Calculated properties

GGA-PBEsol predicts that silica in C2/c has a crystal density of 2.74 g/cm³ and an energy relative to competing phases of 30 meV atom⁻¹. In the lab, SiO2 (tridymite, orthorhombic) shows a density of 2.27 g/cm³.

a model fitted to full electron-phonon transport (PBEsol, on bands fitted to HSE06's) gives aluminum carbide in P-3m1 (carriers: electrons) an n-type PF_max of 35 μW/(cm K²).